DFT results

- Pmmn Ag3Sn(001)/Fd-3m Si(100): r2SCAN+rVV10 (remark: this method failed a lab check: work of separation) work of separation 1.71 J/m2
- I41/a SrMoO4(112)/P21/c La2SiO5(100): r2SCAN+rVV10 work of separation 1.26 J/m2, shortest film–substrate distance 2.48 Å, interfacial dipole energy 1.77 eV
- I41/amd YSi2(001) on Fm-3m CaSe(100): r2SCAN+rVV10 (remark: this method failed a lab check: work of separation) work of separation 0.512 J/m2
- Pm-3m TmAu(111)/R-3m As(0001): r2SCAN+rVV10 work of separation 2.12 J/m2, shortest film–substrate distance 2.68 Å, contact potential difference -1.72 eV
- Cu2CdGeTe4 in No. 121: r2SCAN+rVV10 bulk elastic modulus 54 GPa
- film of Imma MgB7(011) on I-42d CuInSe2(101): r2SCAN+rVV10 with HSE06 band edges valence band offset E_v(MgB7) − E_v(CuInSe2) 0.251 eV, conduction band offset E_c(MgB7) − E_c(CuInSe2) 1.66 eV
- P63/mmc Zr(0001) on Pnma Sb2Se3(100): r2SCAN+rVV10 shortest film–substrate distance 2.58 Å, interfacial dipole energy -0.250 eV
- Fm-3m Ag(100)/I4/mcm W2B(211): r2SCAN+rVV10 work of separation 2.65 J/m2, shortest film–substrate distance 2.22 Å, contact potential difference -0.590 eV
- F-43m NbFeSb(100) on I4mm Pb2ZrTiO6(110) [perovskite (100)]: r2SCAN+rVV10 with HSE06 band edges valence band offset E_v(NbFeSb) − E_v(Pb2ZrTiO6) 2.17 eV
- P-4m2 AlGaAs2(001) [zincblende (100)] on Fm-3m BaO(100): r2SCAN+rVV10 work of separation 1.18 J/m2, shortest film–substrate distance 1.91 Å, interfacial dipole energy 3.12 eV
- film of P-6m2 GaSe(0001) on R-3m SnSb2Te4(0001): r2SCAN+rVV10 with HSE06 band edges valence band offset E_v(GaSe) − E_v(SnSb2Te4) -0.677 eV, conduction band offset E_c(GaSe) − E_c(SnSb2Te4) 0.885 eV
- Bi2Te2Se on InSe: r2SCAN+rVV10 with HSE06 band edges conduction band offset E_c(Bi2Te2Se) − E_c(InSe) -0.940 eV
- Pm-3m TbZn(110)/F-43m GaSb(110): r2SCAN+rVV10 shortest film–substrate distance 2.62 Å, interfacial dipole energy -0.684 eV
- R-3c LaCuO3(01-12) on I-4 Cu2ZnSnSe4(100): r2SCAN+rVV10 with HSE06 band edges (remark: this method failed a lab check: a barrier's change between two metals on one substrate) n-type SBH 0.316 eV, p-type SBH 0.447 eV
- GdZnSbO in P4/nmm: r2SCAN meta-GGA mean atomic volume 19.9 A^3/atom
- film of F-43m TaRuSb(100) on Fd-3m Si(100), lattice match 2: r2SCAN+rVV10 with HSE06 band edges valence band offset E_v(TaRuSb) − E_v(Si) -0.220 eV, conduction band offset E_c(TaRuSb) − E_c(Si) -0.0884 eV
- film of Pnma GeS(001) on F-43m InP(110): r2SCAN+rVV10 with HSE06 band edges valence band offset E_v(GeS) − E_v(InP) 0.304 eV, conduction band offset E_c(GeS) − E_c(InP) 0.611 eV
- Cmc21 Sr2Nb2O7(010) on I-42d CuGaSe2(110): r2SCAN+rVV10 with HSE06 band edges valence band offset E_v(Sr2Nb2O7) − E_v(CuGaSe2) -3.22 eV, conduction band offset E_c(Sr2Nb2O7) − E_c(CuGaSe2) -0.534 eV
- Im-3m Ta(110)/C2/c SrGa4O7(001): r2SCAN+rVV10 (remark: this method failed a lab check: work of separation) work of separation 2.66 J/m2
- P63/mmc Nb2AlC(0001) on P-4m2 InGaAs2(100) [zincblende (110)]: r2SCAN+rVV10 with HSE06 band edges (remark: this method failed a lab check: a barrier's change between two metals on one substrate) n-type SBH -0.248 eV, p-type SBH 0.807 eV
- WGe2/CdS(10-10): r2SCAN with HSE06 band edges (remark: this method failed a lab check: a barrier's change between two contacts on one III–V crystal; this method failed a lab check: a barrier's change between two nitrides or other such compounds on Si or Ge) n-type SBH 0.399 eV, p-type SBH 1.76 eV
- monolayer MoS2 contacted by RuO2(110): r2SCAN+rVV10 ideal work of separation (unrelaxed) 0.440 J/m2, sheet-to-surface distance 2.34 Å, contact work function 5.51 eV, E_vac(with sheet) − E_vac(without sheet) -0.124 eV
- film of R-3m Ba3V2O8(0001) on Pm-3m BaSnO3(100): r2SCAN+rVV10 with HSE06 band edges valence band offset E_v(Ba3V2O8) − E_v(BaSnO3) -0.967 eV, conduction band offset E_c(Ba3V2O8) − E_c(BaSnO3) 1.79 eV
- P-62m Pd2Ge(10-10)/P-3m1 Ag2F(01-11): r2SCAN+rVV10 work of separation 1.76 J/m2, shortest film–substrate distance 2.34 Å, contact potential difference 0.0531 eV
- Mg0.8Nd0.2O1.1–GaN interface: r2SCAN with hybrid band edges (remark: a learned potential made the glass; 4f levels left out) valence band offset E_v(GaN) − E_v(Mg0.8Nd0.2O1.1) 1.50 eV
- CaCuGe2 in No. 63: r2SCAN meta-GGA ρ 5.42 g/cc, E_hull (compound itself excluded from the hull) 21 meV atom⁻¹, cohesive energy per atom 3.88 eV atom⁻¹, N(E_F) 0.27 per eV per atom
- film of I4/mmm Rb2CaH4(001) on P63/mmc MoTe2(0001): r2SCAN+rVV10 with HSE06 band edges valence band offset E_v(Rb2CaH4) − E_v(MoTe2) -0.200 eV, conduction band offset E_c(Rb2CaH4) − E_c(MoTe2) 3.02 eV
- Ca2Ni6P5 in No. 139: r2SCAN meta-GGA first-stage gravimetric Mg uptake capacity 4.1 %
- Fm-3m CaF2(111)/P312 SrGeTeO6(0001): r2SCAN+rVV10 work of separation 0.366 J/m2, shortest film–substrate distance 2.52 Å, interfacial dipole energy 0.581 eV
- Pm-3m ScPt3(100)/Pm-3m PbTiO3(100): r2SCAN+rVV10 shortest film–substrate distance 2.03 Å, interfacial dipole energy 1.81 eV
- Mo0.5W0.5S2/MoSeS bilayer: r2SCAN+rVV10 interlayer binding energy per unit area 17.6 meV/Å^2, separation between the two sheets 3.41 Å, interface dipole potential step -0.0231 eV
- P6222 NbGe2(10-10)/P4/nmm AgLaOS(001), lattice match 2: r2SCAN+rVV10 shortest film–substrate distance 2.40 Å, interfacial dipole energy -0.113 eV